With DFT-r2SCAN, we obtain for Lu2Na2O3S (C2, No. 5) (remark: doubtful: the cell's symmetry or starting geometry may have kept it from a lower structure) an energy relative to the composition-weighted average of NaLuO2 and NaLuS2 in their I41/amd forms of 172.5 meV per atom.
With MACE-MPA-0 (machine-learned potential), we obtain for Sr5Se4Te (I4/m) a Hill shear modulus of 26.00 GPa, a Hill-averaged Young's modulus of 63.75 GPa, an elastic stiffness coefficient c11 of 81.90 GPa, an elastic stiffness coefficient c12 of 20.17 GPa, an elastic stiffness coefficient c13 of 14.38 GPa and an elastic stiffness coefficient c33 of 87.13 GPa.
Calculations on Mo at the Mn position (Mo_Mn) in Mn2Ni5Si (Pbam, No. 55) (substituted fraction x = 1/8) with HSE12s yield a D(E) averaged from about 0.4 eV below to about 0.4 eV above E_F of 0.149 states/eV per atom, a spin polarisation near the Fermi level of 65.02 %, a total spin magnetic moment of the cell of 47.22 Bohr magnetons and a largest atomic spin magnetic moment of 4.110 Bohr magnetons.
With DFT-HSE06, we obtain for the N2Sc4Se3(010) surface (C2/m, No. 12) (5.5 Å thick film) a calculated energy gap of 1.49 eV.